Calculated properties

Crystal  Space group  System  Functional  Remark  Result
orthorhombic NbNBr  #65  -  PET-OMat-S (machine-learned potential)  -  Voigt–Reuss–Hill shear modulus 56.43 GPa; Young's modulus (Voigt–Reuss–Hill average) 145.7 GPa
GaAlP2  R3m  -  PBEsol  -  Voigt–Reuss–Hill shear modulus 49.02 GPa; Young's modulus (Voigt–Reuss–Hill average) 123.5 GPa; single-crystal elastic constant C11 160.4 GPa; single-crystal elastic constant C12 53.46 GPa; single-crystal elastic constant C13 43.88 GPa
hexagonal B$_4$N$_3$P  #187  -  GFN1-xTB (tight binding)  doubtful: it relaxed to a cell whose proportions differ from the given one's by over 8%  Voigt–Reuss–Hill shear modulus 45.76 GPa; Young's modulus (Voigt–Reuss–Hill average) 121.4 GPa; single-crystal elastic constant C11 598.3 GPa; single-crystal elastic constant C12 336.6 GPa; single-crystal elastic constant C13 8.39 GPa; single-crystal elastic constant C33 20.27 GPa
CdI2-type ZrSe$_2$  -  on the lattice of SnSe2  PBE+D3(BJ)  -  Voigt–Reuss–Hill shear modulus 23.64 GPa; Young's modulus (Voigt–Reuss–Hill average) 55.92 GPa; single-crystal elastic constant C11 96.03 GPa; single-crystal elastic constant C12 15.23 GPa; single-crystal elastic constant C13 6.98 GPa
orthorhombic V$_2$NbTa$_2$C$_5$  #44  -  PET-OMAD-S (machine-learned potential)  -  Voigt–Reuss–Hill shear modulus 150.0 GPa; Young's modulus (Voigt–Reuss–Hill average) 384.1 GPa; ν$_H$ 0.280; polycrystalline longitudinal sound velocity 6.978 km/s; polycrystalline transverse sound velocity 3.855 km/s; θ$_D$ from the mean sound velocity 590.7 K
rhombohedral B$_2$NP  #160  -  PBEsol  -  Voigt–Reuss–Hill shear modulus 187.4 GPa; Young's modulus (Voigt–Reuss–Hill average) 439.2 GPa; single-crystal elastic constant C11 444.9 GPa; single-crystal elastic constant C12 98.53 GPa; single-crystal elastic constant C13 80.47 GPa; single-crystal elastic constant C33 613.9 GPa
hexagonal Mn$_4$GaAlC$_2$  #187  -  MACE-MPA-0 (machine-learned potential)  -  Voigt–Reuss–Hill shear modulus 83.75 GPa; Young's modulus (Voigt–Reuss–Hill average) 204.9 GPa; single-crystal elastic constant C11 254.1 GPa; single-crystal elastic constant C12 63.92 GPa; single-crystal elastic constant C13 68.84 GPa; single-crystal elastic constant C33 203.3 GPa
orthorhombic GeS  -  -  r²SCAN+rVV10  -  Voigt–Reuss–Hill shear modulus 23.01 GPa; Young's modulus (Voigt–Reuss–Hill average) 54.96 GPa; ν$_H$ 0.194